MgO2Zn (P-4m2) ((100) biaxial strain, ε = -1%) was studied in PBE+rVV10L, where its mh* (harmonic average over directions) equals 0.806 m₀, its E_strain equals 1.700 meV atom⁻¹ and its average of the two in-plane principal stresses (tension taken as positive) equals -2.086 GPa.